First-principles data

Q: What does PBE+D3(BJ) give for Mo2SeTe3 [P3m1] (+2% uniaxial strain along [11-20], other dimensions held)?
A: The energy relative to the unstrained structure is 3.900 meV/atom and the stress along the uniaxial loading direction (positive for tension) is 2.657 GPa.

Q: What does PET-OMAD-S (machine-learned potential) give for Na₆SiWO₈ [P2, no. 3] (under biaxial strain of +1% in the (100) plane, other dimensions fixed)?
A: The energy relative to the unstrained structure is 1.066 meV/atom and the mean in-plane normal stress in the tension-positive convention is 1.407 GPa.

Q: What does EAM (force field) give for intermetallic FeCoPtNi [Pmmm, no. 47] (+0.75% (001) biaxial strain)?
A: The energy relative to the unstrained structure is 0.437 meV/atom and the mean in-plane normal stress in the tension-positive convention is 0.800 GPa.

Q: What does PET-MAD-S 1.6+D3(BJ) (machine-learned potential) give for ordered Ga₁.₅Al₀.₅O₃ [Cm, no. 8] (uniaxial strain ∥ [010]: -1%)?
A: The energy relative to the unstrained structure is 0.990 meV/atom and the stress along the uniaxial loading direction (positive for tension) is -3.122 GPa.

Q: What does PET-OMAD-S (machine-learned potential) give for marcasite iron disulphide (+2% (001) biaxial strain)?
A: The energy relative to the unstrained structure is 11.62 meV/atom and the mean in-plane normal stress in the tension-positive convention is 6.920 GPa.

Q: What does MACE-MPA-0+D3(BJ) (machine-learned potential) give for CdSb (cadmium monoantimonide) [Pbca, no. 61] (+0.75% (001) biaxial strain)?
A: The energy relative to the unstrained structure is 0.773 meV/atom and the mean in-plane normal stress in the tension-positive convention is 0.567 GPa.

Task: estimate the GGA-PBEsol result for ScGaN2 [P4/mmm] (-0.8% uniaxial strain along [110]).
Answer: energy relative to the unstrained structure 0.640 meV/atom and stress along the uniaxial loading direction (positive for tension) -2.450 GPa

Task: estimate the PET-OMat-S (machine-learned potential) result for ferrous orthosilicate spinel (under biaxial strain of +3% in the (001) plane, other dimensions fixed).
Answer: energy relative to the unstrained structure 17.82 meV/atom and mean in-plane normal stress in the tension-positive convention 8.373 GPa

Task: estimate the PBE+D3(BJ) result for ZrTiS₂Se₂ [P3m1, no. 156] (-1.5% (0001) biaxial strain).
Answer: energy relative to the unstrained structure 4.674 meV/atom and mean in-plane normal stress in the tension-positive convention -2.009 GPa

Task: estimate the DFT-LDA result for ferruccite (sodium fluoborate) [Cmcm, no. 63] (+2% (001) biaxial strain).
Answer: energy relative to the unstrained structure 2.669 meV/atom and mean in-plane normal stress in the tension-positive convention 1.881 GPa

Q: What does GGA-PBEsol give for scandium gallium aluminum nitride (ScGaAl₂N₄) [Pm, no. 6] (uniaxial strain ∥ [010]: +0.75%)?
A: The energy relative to the unstrained structure is 0.469 meV/atom and the stress along the uniaxial loading direction (positive for tension) is 1.816 GPa.

Q: What does rigid-ion Morse (force field) give for Ba3Ti2ZrO9 [Cmmm] (-2.4% biaxial strain in the (001) plane)?
A: The energy relative to the unstrained structure is 15.97 meV/atom and the mean in-plane normal stress in the tension-positive convention is -8.304 GPa.

Task: estimate the PBE+D3 result for indium aluminum antimonide (InAl₂Sb₃) [P3m1, no. 156] (uniaxial strain ∥ [0001]: +0.5%).
Answer: energy relative to the unstrained structure 0.210 meV/atom and stress along the uniaxial loading direction (positive for tension) 0.424 GPa

Q: What does PBE+D3(BJ) give for hafnium platinum selenide (HfPtSe₄) [P2/m, no. 10] (-2.4% (100) biaxial strain)?
A: The energy relative to the unstrained structure is 9.251 meV/atom and the mean in-plane normal stress in the tension-positive convention is -2.704 GPa.

Q: What does PET-OMat-S (machine-learned potential) give for Ga2AlN3 [P3m1] (-1% uniaxial strain along [11-20])?
A: The energy relative to the unstrained structure is 1.024 meV/atom and the stress along the uniaxial loading direction (positive for tension) is -2.975 GPa.

Q: What does MACE-MPA-0 (machine-learned potential) give for titanium vanadium oxide (TiVO₄) [Cmmm, no. 65] (-2.4% (100) biaxial strain)?
A: The energy relative to the unstrained structure is 19.84 meV/atom and the mean in-plane normal stress in the tension-positive convention is -13.16 GPa.